Relaxed structures from a DFT study of these cases:
- MoCl5 adsorbed on a full inhibitor layer of butanethiol (bound by BuSH → C4H9S* + ½ H2; 5.9 per nm²) on bare Cu(100)
- the reaction [C4H9S]* + MoCl5 → Cl* + [C4H9S]MoCl4 at a full inhibitor layer of butanethiol (bound by BuSH → C4H9S* + ½ H2; 5.9 per nm²) on bare Cu(100)
- the reaction MoCl5 → MoCl4* + Cl* at a full inhibitor layer of butanethiol (bound by BuSH → C4H9S* + ½ H2; 5.9 per nm²) on bare Cu(100)
- MoCl5 adsorbed on a full inhibitor layer of butanethiol (bound by BuSH → C4H9S* + ½ H2; 5.9 per nm²), less one molecule per cell, on bare Cu(100)
- the reaction [C4H9S]* + MoCl5 → Cl* + [C4H9S]MoCl4 at a full inhibitor layer of butanethiol (bound by BuSH → C4H9S* + ½ H2; 5.9 per nm²), less one molecule per cell, on bare Cu(100)
- the reaction MoCl5 → MoCl5* (between the inhibitors) at a full inhibitor layer of butanethiol (bound by BuSH → C4H9S* + ½ H2; 5.9 per nm²), less one molecule per cell, on bare Cu(100)
- the reaction MoCl5 → MoCl4* + Cl* at a full inhibitor layer of butanethiol (bound by BuSH → C4H9S* + ½ H2; 5.9 per nm²), less one molecule per cell, on bare Cu(100)

They can include metastable forms and reference structures, such as a clean host or a free molecule. Learned potentials proposed many of the starting structures, and made any amorphous part.

A slab (C20ClCu64H45S5), relaxed in r2SCAN+rVV10 with the first 32 atoms held:
135
Lattice="10.07 0 0 0 10.07 0 0 0 30" pbc="T T F"
Cu 1.259 1.259 6
Cu 3.776 1.259 6
Cu 6.294 1.259 6
Cu 8.811 1.259 6
Cu 1.259 3.776 6
Cu 3.776 3.776 6
Cu 6.294 3.776 6
Cu 8.811 3.776 6
Cu 1.259 6.294 6
Cu 3.776 6.294 6
Cu 6.294 6.294 6
Cu 8.811 6.294 6
Cu 1.259 8.811 6
Cu 3.776 8.811 6
Cu 6.294 8.811 6
Cu 8.811 8.811 6
Cu 0 0 7.78
Cu 2.518 0 7.78
Cu 5.035 0 7.78
Cu 7.552 0 7.78
Cu 0 2.518 7.78
Cu 2.518 2.518 7.78
Cu 5.035 2.518 7.78
Cu 7.552 2.518 7.78
Cu 0 5.035 7.78
Cu 2.518 5.035 7.78
Cu 5.035 5.035 7.78
Cu 7.552 5.035 7.78
Cu 0 7.552 7.78
Cu 2.518 7.552 7.78
Cu 5.035 7.552 7.78
Cu 7.552 7.552 7.78
Cu 6.311 1.21 9.545
Cu 3.773 6.302 9.514
Cu 8.828 8.842 9.534
Cu 1.245 1.237 9.575
Cu 3.776 1.213 9.567
Cu 8.838 1.283 9.62
Cu 1.248 3.776 9.559
Cu 3.778 3.76 9.565
Cu 6.302 3.801 9.555
Cu 8.802 3.765 9.559
Cu 1.247 6.304 9.583
Cu 6.294 6.298 9.602
Cu 8.797 6.325 9.555
Cu 1.284 8.83 9.626
Cu 3.778 8.813 9.639
Cu 6.261 8.81 9.612
Cu 2.585 2.549 11.285
Cu 5.033 2.508 11.258
Cu 7.539 2.563 11.334
Cu 2.456 4.982 11.332
Cu 5.06 4.966 11.34
Cu 0.012 5.1 11.306
Cu 0.039 7.539 11.347
Cu 7.488 7.537 11.348
Cu 7.572 -0.001 11.354
Cu 7.509 5.096 11.382
Cu 2.475 7.513 11.385
Cu 5.051 7.522 11.397
Cu 0.015 0.027 11.469
Cu 10.023 2.647 11.469
Cu 2.557 10 11.495
Cu 5.067 10.045 11.511
S 1.347 1.464 12.764
S 3.758 6.123 12.769
S 8.763 8.709 12.785
S 6.276 1.536 12.888
S 8.846 4.211 12.98
Cl 3.822 9.399 13.47
H 4.499 2.621 14.073
H 9.428 6.186 14.221
C 5.548 2.449 14.33
H 6.068 3.411 14.359
C 1.678 1.899 14.52
H 1.804 2.985 14.535
C 9.454 5.12 14.467
H 6.363 8.669 14.546
H 0.431 4.832 14.595
C 3.773 5.807 14.591
C 8.485 8.961 14.588
H 3.537 4.745 14.708
H 8.424 10.043 14.717
H 2.628 1.415 14.759
H 4.808 5.966 14.906
H 1.816 6.637 14.93
H 7.274 7.212 14.906
H 9.678 1.812 15.061
C 7.23 8.29 15.099
H 9.382 8.593 15.095
H 3.134 7.729 15.274
H 0.525 0.349 15.41
H 5.31 0.637 15.414
C 0.569 1.441 15.44
C 2.817 6.689 15.372
C 5.677 1.647 15.611
H 7.601 5.103 15.558
C 8.646 4.812 15.714
H 6.739 1.561 15.874
H 8.642 3.732 15.9
H 3.862 2.414 16.476
H 5.519 4.316 16.542
H 4.905 8.325 16.595
C 7.052 8.553 16.594
H 9.254 6.624 16.669
C 4.9 2.247 16.784
C 2.761 6.294 16.846
H 7.042 9.632 16.772
C 0.763 1.894 16.883
H 0.823 2.989 16.919
H 2.254 5.328 16.949
C 9.229 5.557 16.91
H 0.203 5.257 17.032
H 5.788 6.847 16.976
C 5.775 7.929 17.127
H 7.916 8.164 17.145
H 3.774 6.135 17.224
H 1.722 1.519 17.258
C 5.496 3.543 17.313
H 1.083 7.599 17.301
H 8.737 1.785 17.438
H 4.863 1.508 17.592
H 6.522 3.384 17.649
C 2.073 7.357 17.695
H 2.657 8.28 17.697
H 9.647 0.314 17.775
C 9.704 1.406 17.783
H 7.445 5.65 18.148
H 4.923 3.936 18.156
C 8.491 5.345 18.222
H 5.637 8.115 18.195
H 8.511 4.294 18.519
H 1.951 7.033 18.731
H 9.84 1.727 18.817
H 8.952 5.924 19.026

A slab (C20Cl5Cu64H45MoS5, net moment 1.7 μB), relaxed in r2SCAN+rVV10 with the first 32 atoms held:
140
Lattice="10.07 0 0 0 10.07 0 0 0 27.5" pbc="T T F"
Cu 1.259 1.259 6
Cu 3.776 1.259 6
Cu 6.294 1.259 6
Cu 8.811 1.259 6
Cu 1.259 3.776 6
Cu 3.776 3.776 6
Cu 6.294 3.776 6
Cu 8.811 3.776 6
Cu 1.259 6.294 6
Cu 3.776 6.294 6
Cu 6.294 6.294 6
Cu 8.811 6.294 6
Cu 1.259 8.811 6
Cu 3.776 8.811 6
Cu 6.294 8.811 6
Cu 8.811 8.811 6
Cu 0 0 7.78
Cu 2.518 0 7.78
Cu 5.035 0 7.78
Cu 7.552 0 7.78
Cu 0 2.518 7.78
Cu 2.518 2.518 7.78
Cu 5.035 2.518 7.78
Cu 7.552 2.518 7.78
Cu 0 5.035 7.78
Cu 2.518 5.035 7.78
Cu 5.035 5.035 7.78
Cu 7.552 5.035 7.78
Cu 0 7.552 7.78
Cu 2.518 7.552 7.78
Cu 5.035 7.552 7.78
Cu 7.552 7.552 7.78
Cu 1.239 1.239 9.539
Cu 3.781 1.248 9.542
Cu 1.248 3.787 9.545
Cu 6.301 6.316 9.535
Cu 6.305 1.254 9.555
Cu 8.798 1.256 9.586
Cu 3.785 3.774 9.579
Cu 6.305 3.761 9.554
Cu 8.822 3.768 9.637
Cu 1.254 6.305 9.551
Cu 3.779 6.306 9.559
Cu 8.827 6.31 9.586
Cu 1.253 8.808 9.582
Cu 3.77 8.821 9.634
Cu 6.309 8.812 9.6
Cu 8.793 8.796 9.584
Cu 0.006 0.021 11.328
Cu 2.544 2.543 11.266
Cu 2.593 4.959 11.341
Cu 5.007 4.981 11.31
Cu 7.577 5.015 11.327
Cu 7.515 0.041 11.446
Cu 10.065 2.533 11.398
Cu 4.969 2.564 11.36
Cu 7.587 2.564 11.395
Cu 10.05 4.992 11.382
Cu 0.042 7.527 11.44
Cu 7.542 7.524 11.431
Cu 2.561 7.596 11.379
Cu 4.988 7.608 11.386
Cu 2.538 10.061 11.41
Cu 4.994 10.061 11.365
S 6.154 1.332 12.825
S 1.412 6.183 12.769
S 6.186 6.188 12.755
S 8.881 8.873 12.791
S 1.455 1.456 12.871
H 7.525 3.972 13.76
H 4.226 9.794 14.214
H 3.167 2.369 14.28
H 8.552 5.261 14.343
C 2.096 2.22 14.448
H 5.71 8.891 14.435
H 1.615 3.2 14.49
C 6.445 5.655 14.503
C 9.416 9.234 14.513
H 0.437 9.253 14.455
C 5.921 0.952 14.635
C 7.627 4.715 14.565
C 1.494 6.241 14.613
H 9.083 0.184 14.717
H 5.521 5.164 14.809
H 3.589 6.661 14.812
C 5.133 9.738 14.83
H 8.844 2.408 14.894
H 3.191 4.946 14.857
H 1.176 7.246 14.887
H 0.741 5.532 14.967
H 6.92 0.914 15.072
H 5.397 1.813 15.058
H 6.58 6.557 15.102
C 2.858 5.936 15.191
H 9.107 7.227 15.207
C 8.914 8.251 15.543
H 2.295 0.416 15.596
H 7.832 8.349 15.642
C 1.82 1.399 15.688
H 0.748 1.221 15.791
C 8.861 2.96 15.842
H 9.831 3.461 15.911
C 7.725 3.969 15.885
H 6.777 3.458 16.071
H 3.949 8.745 16.315
C 4.743 9.502 16.294
H 4.297 0.35 16.685
H 8.812 2.246 16.668
H 7.856 4.663 16.723
C 2.79 5.985 16.718
H 0.604 8.535 16.748
H 3.395 2.33 16.835
C 2.327 2.107 16.944
H 6.25 8.084 16.947
C 9.586 8.496 16.893
H 1.823 3.076 17.034
H 2.487 6.99 17.033
H 4.417 4.597 17.105
H 1.993 5.315 17.061
H 4.904 6.294 17.117
C 5.87 9.071 17.219
H 6.703 9.777 17.223
H 9.298 9.483 17.27
C 4.101 5.604 17.386
H 9.556 6.436 17.584
C 9.241 7.429 17.919
H 2.559 0.314 18.148
H 8.168 7.386 18.113
C 2.08 1.296 18.208
H 5.519 9.006 18.25
H 1.012 1.144 18.375
Cl 5.855 2.351 18.369
H 4.017 5.618 18.472
H 9.73 7.627 18.873
H 2.48 1.809 19.083
Cl 9.6 3.806 19.062
Cl 8.458 0.793 19.472
Mo 7.585 2.985 19.734
Cl 6.741 5.181 19.708
Cl 7.28 2.731 21.92

A slab (C20Cl5Cu64H45MoS5, net moment 1.8 μB), relaxed in r2SCAN+rVV10 with the first 32 atoms held:
140
Lattice="10.07 0 0 0 10.07 0 0 0 27.5" pbc="T T F"
Cu 1.259 1.259 6
Cu 3.776 1.259 6
Cu 6.294 1.259 6
Cu 8.811 1.259 6
Cu 1.259 3.776 6
Cu 3.776 3.776 6
Cu 6.294 3.776 6
Cu 8.811 3.776 6
Cu 1.259 6.294 6
Cu 3.776 6.294 6
Cu 6.294 6.294 6
Cu 8.811 6.294 6
Cu 1.259 8.811 6
Cu 3.776 8.811 6
Cu 6.294 8.811 6
Cu 8.811 8.811 6
Cu 0 0 7.78
Cu 2.518 0 7.78
Cu 5.035 0 7.78
Cu 7.552 0 7.78
Cu 0 2.518 7.78
Cu 2.518 2.518 7.78
Cu 5.035 2.518 7.78
Cu 7.552 2.518 7.78
Cu 0 5.035 7.78
Cu 2.518 5.035 7.78
Cu 5.035 5.035 7.78
Cu 7.552 5.035 7.78
Cu 0 7.552 7.78
Cu 2.518 7.552 7.78
Cu 5.035 7.552 7.78
Cu 7.552 7.552 7.78
Cu 1.235 1.232 9.537
Cu 3.787 1.246 9.534
Cu 1.244 3.787 9.537
Cu 1.252 6.309 9.545
Cu 6.301 6.308 9.53
Cu 6.312 1.254 9.552
Cu 8.803 1.254 9.588
Cu 3.793 3.782 9.572
Cu 6.309 3.769 9.563
Cu 8.814 3.767 9.642
Cu 3.775 6.307 9.559
Cu 8.817 6.307 9.589
Cu 1.252 8.807 9.584
Cu 3.765 8.82 9.631
Cu 6.309 8.818 9.59
Cu 8.793 8.796 9.586
Cu 2.546 2.54 11.23
Cu 10.066 -0.001 11.339
Cu 2.592 4.953 11.334
Cu 5.004 4.988 11.325
Cu 0.004 2.523 11.398
Cu 4.971 2.571 11.352
Cu 7.591 2.559 11.399
Cu 7.579 5.012 11.37
Cu 10.041 4.988 11.367
Cu 0.023 7.538 11.444
Cu 7.544 7.545 11.406
Cu 2.554 7.6 11.387
Cu 4.986 7.611 11.373
Cu 2.536 10.065 11.405
Cu 4.995 10.056 11.355
Cu 7.539 0.031 11.458
S 1.373 6.164 12.73
S 6.181 6.253 12.73
S 6.149 1.313 12.792
S 1.5 1.479 12.869
S 8.899 8.88 12.883
H 8.549 5.061 13.948
H 8.468 2.609 14.076
H 3.342 2.33 14.154
H 6.23 3.929 14.234
C 2.266 2.319 14.349
H 1.906 3.35 14.297
H 4.161 9.952 14.254
H 5.561 8.921 14.468
H 0.555 9.281 14.465
C 9.542 9.416 14.54
H 9.351 0.421 14.572
C 5.979 0.953 14.608
C 6.171 6.044 14.563
C 1.257 6.177 14.565
H 0.69 5.287 14.842
H 0.651 7.05 14.799
C 5.075 9.827 14.85
C 8.19 4.596 14.881
C 6.672 4.662 14.921
H 5.145 6.226 14.873
H 3.188 7.058 14.867
H 6.993 0.803 14.977
C 8.74 3.185 14.968
H 9.829 3.195 15.033
H 6.814 6.829 14.97
H 5.584 1.863 15.065
H 3.149 5.303 15.061
C 2.593 6.227 15.267
H 2.32 0.64 15.681
C 1.933 1.663 15.67
H 8.572 5.199 15.711
H 9.11 7.628 15.678
C 8.964 8.712 15.744
H 0.851 1.588 15.8
H 7.885 8.869 15.79
H 8.364 2.663 15.852
H 6.321 4.424 15.93
C 4.698 9.669 16.327
H 3.876 8.947 16.389
H 4.295 0.55 16.681
H 3.592 2.622 16.666
C 2.519 2.464 16.831
H 2.065 3.462 16.83
C 2.389 6.392 16.773
H 0.648 9.279 16.85
H 1.998 7.397 16.97
H 6.22 8.258 16.986
C 9.634 9.249 17.014
H 1.607 5.703 17.107
H 9.326 0.219 17.175
H 4.464 6.824 17.249
C 5.817 9.236 17.26
H 6.634 9.96 17.283
H 4.03 5.131 17.421
C 3.664 6.151 17.56
Cl 6.034 2.666 17.939
H 9.629 7.383 18.122
H 2.752 0.814 18.224
C 2.284 1.8 18.18
Cl 9.764 4.168 18.172
Cl 6.965 5.776 18.253
C 9.334 8.427 18.257
H 5.449 9.153 18.284
H 1.217 1.678 18.377
H 8.271 8.434 18.497
H 3.511 6.301 18.63
H 2.702 2.403 18.987
Mo 7.737 3.674 19.089
H 9.869 8.832 19.116
Cl 8.539 1.545 19.675
Cl 7.358 4.288 21.196

A slab (C20Cu64H45S5), relaxed in r2SCAN+rVV10 with the first 32 atoms held:
134
Lattice="10.07 0 0 0 10.07 0 0 0 27.5" pbc="T T F"
Cu 1.259 1.259 6
Cu 3.776 1.259 6
Cu 6.294 1.259 6
Cu 8.811 1.259 6
Cu 1.259 3.776 6
Cu 3.776 3.776 6
Cu 6.294 3.776 6
Cu 8.811 3.776 6
Cu 1.259 6.294 6
Cu 3.776 6.294 6
Cu 6.294 6.294 6
Cu 8.811 6.294 6
Cu 1.259 8.811 6
Cu 3.776 8.811 6
Cu 6.294 8.811 6
Cu 8.811 8.811 6
Cu 0 0 7.78
Cu 2.518 0 7.78
Cu 5.035 0 7.78
Cu 7.552 0 7.78
Cu 0 2.518 7.78
Cu 2.518 2.518 7.78
Cu 5.035 2.518 7.78
Cu 7.552 2.518 7.78
Cu 0 5.035 7.78
Cu 2.518 5.035 7.78
Cu 5.035 5.035 7.78
Cu 7.552 5.035 7.78
Cu 0 7.552 7.78
Cu 2.518 7.552 7.78
Cu 5.035 7.552 7.78
Cu 7.552 7.552 7.78
Cu 1.232 1.23 9.544
Cu 3.786 1.248 9.535
Cu 1.246 3.786 9.54
Cu 6.299 6.303 9.533
Cu 6.31 1.259 9.56
Cu 8.8 1.255 9.587
Cu 3.791 3.783 9.576
Cu 6.31 3.771 9.566
Cu 8.82 3.768 9.642
Cu 1.255 6.306 9.554
Cu 3.777 6.309 9.563
Cu 8.824 6.302 9.589
Cu 1.253 8.804 9.584
Cu 3.767 8.823 9.634
Cu 6.304 8.824 9.588
Cu 8.789 8.792 9.581
Cu 2.541 2.537 11.237
Cu 4.968 2.575 11.35
Cu 2.593 4.954 11.337
Cu 5.007 4.993 11.328
Cu 10.057 10.061 11.325
Cu 0 2.518 11.404
Cu 7.598 2.564 11.399
Cu 7.593 5.007 11.372
Cu 10.05 4.982 11.378
Cu 0.021 7.537 11.445
Cu 7.541 7.542 11.371
Cu 2.56 7.605 11.389
Cu 4.993 7.614 11.374
Cu 2.529 10.068 11.406
Cu 4.991 10.065 11.361
Cu 7.534 0.03 11.456
S 6.2 6.249 12.743
S 6.152 1.335 12.813
S 1.386 6.176 12.752
S 1.499 1.493 12.903
S 8.894 8.884 12.902
H 8.558 5.083 14.062
H 3.333 2.385 14.188
H 1.892 3.399 14.293
H 4.121 10.018 14.267
C 2.252 2.368 14.359
H 8.449 2.659 14.38
H 6.255 4.003 14.389
H 5.491 8.961 14.488
H 0.543 9.328 14.497
C 9.528 9.453 14.54
H 9.33 0.457 14.578
C 5.959 0.982 14.629
C 6.184 6.133 14.585
C 1.286 6.212 14.589
H 0.7 7.099 14.829
H 0.711 5.333 14.886
H 5.158 6.332 14.882
H 6.825 6.941 14.949
H 3.22 7.079 14.876
C 5.026 9.878 14.87
H 6.967 0.805 15.008
C 8.197 4.698 15.026
C 6.678 4.774 15.044
H 3.183 5.326 15.035
H 5.576 1.898 15.087
C 8.735 3.294 15.224
H 9.825 3.298 15.268
C 2.632 6.244 15.275
H 9.066 7.647 15.611
H 2.295 0.707 15.715
C 1.894 1.724 15.682
C 8.922 8.726 15.72
H 7.841 8.884 15.729
H 0.81 1.621 15.767
H 8.59 5.37 15.8
H 8.36 2.84 16.148
H 6.306 4.574 16.058
C 4.632 9.719 16.341
H 3.827 8.977 16.404
H 4.202 0.591 16.69
H 3.497 2.665 16.774
H 1.987 3.546 16.809
C 2.474 6.384 16.79
C 2.411 2.537 16.864
H 0.557 9.219 16.932
H 2.096 7.387 17.019
H 6.187 8.357 16.995
C 9.536 9.194 17.039
H 1.701 5.689 17.137
H 9.234 0.16 17.231
H 4.561 6.796 17.222
C 5.756 9.318 17.283
H 6.562 10.055 17.289
H 4.112 5.1 17.383
C 3.767 6.123 17.55
H 9.501 7.281 18.052
C 2.067 1.909 18.208
C 9.167 8.308 18.221
H 2.486 0.903 18.291
H 0.985 1.823 18.329
H 5.391 9.221 18.308
H 8.088 8.282 18.381
H 3.637 6.262 18.625
H 2.45 2.502 19.04
H 9.632 8.662 19.143

A slab (C20Cl5Cu64H45MoS5, net moment 2.9 μB), relaxed in r2SCAN+rVV10 with the first 32 atoms held:
140
Lattice="10.07 0 0 0 10.07 0 0 0 27.5" pbc="T T F"
Cu 1.259 1.259 6
Cu 3.776 1.259 6
Cu 6.294 1.259 6
Cu 8.811 1.259 6
Cu 1.259 3.776 6
Cu 3.776 3.776 6
Cu 6.294 3.776 6
Cu 8.811 3.776 6
Cu 1.259 6.294 6
Cu 3.776 6.294 6
Cu 6.294 6.294 6
Cu 8.811 6.294 6
Cu 1.259 8.811 6
Cu 3.776 8.811 6
Cu 6.294 8.811 6
Cu 8.811 8.811 6
Cu 0 0 7.78
Cu 2.518 0 7.78
Cu 5.035 0 7.78
Cu 7.552 0 7.78
Cu 0 2.518 7.78
Cu 2.518 2.518 7.78
Cu 5.035 2.518 7.78
Cu 7.552 2.518 7.78
Cu 0 5.035 7.78
Cu 2.518 5.035 7.78
Cu 5.035 5.035 7.78
Cu 7.552 5.035 7.78
Cu 0 7.552 7.78
Cu 2.518 7.552 7.78
Cu 5.035 7.552 7.78
Cu 7.552 7.552 7.78
Cu 6.287 1.198 9.549
Cu 1.257 3.799 9.546
Cu 6.303 3.782 9.539
Cu 3.774 1.22 9.562
Cu 1.236 1.251 9.557
Cu 8.821 1.269 9.581
Cu 3.787 3.772 9.556
Cu 8.823 3.77 9.576
Cu 1.258 6.322 9.623
Cu 3.788 6.304 9.577
Cu 6.286 6.315 9.551
Cu 8.828 6.321 9.58
Cu 1.263 8.813 9.597
Cu 3.78 8.81 9.597
Cu 6.282 8.811 9.623
Cu 8.785 8.811 9.573
Cu 5 2.516 11.275
Cu 7.568 2.537 11.294
Cu 2.554 2.565 11.258
Cu 2.53 5.03 11.327
Cu 5.017 4.955 11.326
Cu 7.621 4.994 11.308
Cu 0.031 5.088 11.339
Cu 2.476 0.014 11.421
Cu 7.519 0.044 11.433
Cu 10.062 0.044 11.353
Cu 0 2.587 11.402
Cu 2.484 7.507 11.399
Cu 7.55 7.524 11.399
Cu 5.045 7.489 11.456
Cu 0.028 7.561 11.46
Cu 5.005 10.047 11.48
S 6.4 6.099 12.806
S 1.532 1.467 12.893
S 6.245 1.582 12.861
S 3.741 8.682 12.889
S 8.823 8.976 12.86
Cl 9.511 4.097 13.393
Cl 3.094 4.835 13.53
Cl 0.758 6.961 14.098
H 3.281 2.528 14.159
H 3.223 0.785 14.411
C 2.621 1.692 14.38
H 5.561 3.247 14.435
H 8.094 6.332 14.45
H 8.939 0.673 14.46
C 6.327 2.47 14.49
H 7.309 2.95 14.499
C 7.017 6.499 14.508
H 0.298 9.694 14.486
C 9.278 9.704 14.517
H 6.837 7.57 14.58
H 4.524 7.323 14.664
C 4.22 8.37 14.666
H 5.102 9.003 14.809
Mo 1.147 4.885 15.062
H 6.857 0.739 15.638
H 1.188 2.791 15.597
H 5.313 5.646 15.562
H 2.69 9.566 15.642
H 5.142 1.118 15.668
C 6.141 1.564 15.687
C 1.851 1.902 15.663
H 6.818 4.743 15.706
C 6.398 5.747 15.667
H 2.404 7.845 15.675
H 9.056 7.937 15.707
C 3.181 8.6 15.75
H 1.115 1.108 15.802
H 7.691 9.033 15.825
C 8.78 8.99 15.755
H 3.473 2.8 16.747
Cl 9.503 4.628 16.669
Cl 2.715 5.362 16.747
C 2.746 1.998 16.891
H 6.314 7.486 16.926
H 0.42 9.593 16.894
H 3.314 1.068 16.968
C 6.347 2.338 16.987
H 7.352 2.775 16.979
H 5.65 3.181 17.018
C 6.735 6.478 16.967
H 7.816 6.598 17.028
C 9.402 9.599 17.011
H 9.104 0.581 17.105
C 3.828 8.499 17.13
H 4.308 7.524 17.21
H 4.621 9.25 17.23
H 1.456 3.203 18.145
H 6.821 0.608 18.207
C 6.168 1.483 18.233
C 1.962 2.238 18.174
H 5.181 5.531 18.163
C 6.249 5.758 18.216
H 9.432 7.806 18.223
H 2.054 7.859 18.181
H 5.14 1.129 18.332
H 1.203 1.467 18.326
C 2.82 8.633 18.263
C 9.055 8.83 18.279
H 2.325 9.605 18.256
H 6.789 4.819 18.351
H 7.976 8.775 18.436
H 2.627 2.23 19.039
H 6.41 2.051 19.133
H 6.421 6.367 19.106
H 3.308 8.517 19.233
H 9.5 9.304 19.156

A slab (C20Cl5Cu64H45MoS5, net moment 2.1 μB), relaxed in r2SCAN+rVV10 with the first 32 atoms held:
140
Lattice="10.07 0 0 0 10.07 0 0 0 27.5" pbc="T T F"
Cu 1.259 1.259 6
Cu 3.776 1.259 6
Cu 6.294 1.259 6
Cu 8.811 1.259 6
Cu 1.259 3.776 6
Cu 3.776 3.776 6
Cu 6.294 3.776 6
Cu 8.811 3.776 6
Cu 1.259 6.294 6
Cu 3.776 6.294 6
Cu 6.294 6.294 6
Cu 8.811 6.294 6
Cu 1.259 8.811 6
Cu 3.776 8.811 6
Cu 6.294 8.811 6
Cu 8.811 8.811 6
Cu 0 0 7.78
Cu 2.518 0 7.78
Cu 5.035 0 7.78
Cu 7.552 0 7.78
Cu 0 2.518 7.78
Cu 2.518 2.518 7.78
Cu 5.035 2.518 7.78
Cu 7.552 2.518 7.78
Cu 0 5.035 7.78
Cu 2.518 5.035 7.78
Cu 5.035 5.035 7.78
Cu 7.552 5.035 7.78
Cu 0 7.552 7.78
Cu 2.518 7.552 7.78
Cu 5.035 7.552 7.78
Cu 7.552 7.552 7.78
Cu 6.301 1.208 9.524
Cu 3.746 1.275 9.544
Cu 3.769 6.309 9.547
Cu 8.805 1.227 9.598
Cu 1.224 1.28 9.588
Cu 8.795 3.746 9.56
Cu 1.263 3.8 9.57
Cu 3.767 3.8 9.584
Cu 6.291 3.773 9.553
Cu 1.302 6.342 9.628
Cu 6.327 6.291 9.574
Cu 8.822 6.305 9.565
Cu 1.263 8.81 9.595
Cu 3.776 8.815 9.581
Cu 6.315 8.786 9.627
Cu 8.807 8.803 9.573
Cu 2.538 0.11 11.303
Cu 4.959 2.525 11.272
Cu 7.507 2.493 11.315
Cu 10.022 2.566 11.348
Cu 7.621 4.941 11.331
Cu 0.021 5.042 11.265
Cu 5.135 4.961 11.332
Cu 5.071 7.57 11.316
Cu 0.035 0.054 11.411
Cu 2.462 2.576 11.354
Cu 2.473 5.073 11.405
Cu 0.062 7.49 11.381
Cu 4.979 10.043 11.356
Cu 7.532 7.421 11.478
Cu 7.524 10.029 11.456
Cu 2.554 7.646 11.604
S 6.145 1.387 12.786
S 3.999 6.207 12.765
S 8.86 8.762 12.78
S 1.993 9.262 13.205
Cl 7.555 5.584 13.435
Cl 9.454 2.42 13.612
Cl 2.622 3.054 13.609
H 6.661 3.136 14.305
H 4.142 9.227 14.33
C 5.994 2.276 14.406
H 4.962 2.628 14.423
H 3.339 0.724 14.473
C 4.388 6.605 14.522
H 5.261 7.258 14.462
C 3.187 9.715 14.53
C 9.094 8.984 14.599
H 9.233 10.061 14.715
H 3.518 7.183 14.828
H 10.051 8.498 14.792
S 1 5.536 15.197
H 7.027 8.83 15.208
Mo 0.821 3.298 15.27
H 5.567 4.967 15.271
H 3.824 4.755 15.495
C 4.636 5.484 15.511
H 7.974 7.374 15.487
C 8.011 8.466 15.523
H 5.775 0.51 15.62
H 7.391 1.231 15.635
C 6.323 1.456 15.628
H 2.282 8.275 15.859
C 2.602 9.325 15.879
H 1.697 9.915 16.062
H 0.383 7.297 16.607
C 0.285 6.219 16.737
H 4.871 2.496 16.803
H 6.449 3.242 16.777
Cl 9.104 3.199 16.785
H 9.296 5.957 16.754
H 5.51 6.914 16.842
H 4.47 8.919 16.846
C 5.941 2.28 16.854
Cl 2.254 2.531 16.892
C 4.72 6.159 16.882
C 8.32 8.959 16.943
H 3.92 0.503 17.01
H 3.788 6.712 17.036
C 3.583 9.536 17.022
H 8.208 10.045 16.978
H 9.376 8.778 17.166
H 2.051 6.032 17.95
H 6.411 8.56 17.889
C 0.988 5.781 18.009
H 7.563 7.23 18.017
C 7.466 8.318 18.024
H 4.231 4.439 18.116
H 0.929 4.696 18.11
H 5.957 4.812 18.057
C 4.959 5.252 18.079
C 6.276 1.645 18.195
H 5.815 0.661 18.3
H 7.354 1.53 18.321
H 2.641 8.175 18.428
C 2.979 9.214 18.38
H 2.116 9.856 18.577
H 5.912 2.27 19.013
H 4.873 5.825 19.006
H 7.759 8.674 19.014
H 0.346 7.525 19.111
C 0.367 6.437 19.239
H 3.7 9.367 19.185
H 9.394 6.115 19.325
C 1.127 6.082 20.509
H 2.16 6.437 20.458
H 1.156 5 20.655
H 0.664 6.529 21.39
